## Au3Pt (Pmmm), (110) surface, thickness t = 7.0 Å
PBEsol results
remark: doubtful
density of states within about 0.2 eV of the Fermi energy: 0.410 states/eV per atom

## CoGe2O6Sr (C2/c), (001) surface, thickness t = 7.9 Å
PBEsol results
magnetization M: 0.30 μB per atom

## AlIn3N4 (Pc)
HSE06 results
calculated widest band gap in the vicinity of the Fermi level: 1.506 eV
calculated energy gap between occupied and unoccupied states: 1.506 eV

## SeTe5Zr3 (P3m1), Va_Te^{0} (site 5 of 5), 36-atom supercell
HSE06+D3(BJ) results
density of states within about 0.4 eV of the Fermi energy: 0.290 states/eV per atom

## chalcopyrite-type CuN2P, Te_Cu, on 1 of 8 sublattice sites
r²SCAN results
lattice parameter along the a axis: 4.609 angstrom
lattice parameter c: 7.649 angstrom
mean dopant-site bond length (CN = 4): 2.370 angstrom
volumetric strain based on volume per atom: 6.139 %

## Hf3O8Zr (Pm)
MACE-MPA-0 (machine-learned potential) results
shear modulus (VRH average): 82.92 GPa
VRH Young's modulus: 221.1 GPa
highest phonon frequency at q = 0 for the cell used in the calculation: 680.3 cm⁻¹
enthalpy of mixing ΔH_mix from the Pnma end members HfO2 and ZrO2: 0.826 meV atom⁻¹
ν_H: 0.333
longitudinal sound speed in the polycrystalline material: 5.695 km s⁻¹

## Ba2MgSn6 (P-3m1)
HSE06 results
calculated band-gap energy: 0.00 eV

## Ba3Cr2NbO9 (P-3m1), Va_Cr^{0}, 30-atom supercell
r²SCAN results
density of states within about 0.4 eV of the Fermi energy: 0.367 states/eV per atom
spin polarisation in the vicinity of the Fermi level: -0.13 %
total magnetization of the cell: 0.710 Bohr magnetons
max. atomic spin moment m_s: 2.018 Bohr magnetons

## In2N4ScY (I-4m2)
N12-SX results
calculated band-gap energy: 2.04 eV

## Pt2Sn3 (R-3c), (10-11) surface, 8.3 Å film
r²SCAN results
remark: doubtful
density of states within about 0.2 eV of the Fermi energy: 0.472 states/eV per atom

## AgNO3 (P21212), Cd substituting for Ag, 1 in 8
r2SCAN+SOC results
ΔE_sub: -0.19 eV

## Fr2Na3I5 (C2/m), (010) surface, 9.9 Å film
HSE06 results
calculated band-gap energy: 3.86 eV

## Ag4Al5 (I4/mmm), (100) surface, thickness t = 8.6 Å
PET-OMat-S (machine-learned potential) results
surface energy per unit area: 0.78 J/m^2

## Co7Ge6Zr4 (Im-3m), Sn_Ge, on 1 of 12 sublattice sites
PBEsol results
density of states within about 0.4 eV of the Fermi energy: 0.574 states/eV per atom

## Pd2Si (dipalladium silicide) (Fm-3m), Bi_Si, on 1 of 8 sublattice sites
r²SCAN results
density of states within about 0.4 eV of the Fermi energy: 0.499 states/eV per atom

## InNY2 (Cmcm), (001) surface, thickness t = 12.0 Å
r²SCAN results
mean nearest-neighbour distance: 2.529 angstrom
film thickness t from the outermost nuclear positions: 10.07 angstrom
min. internuclear distance: 2.314 angstrom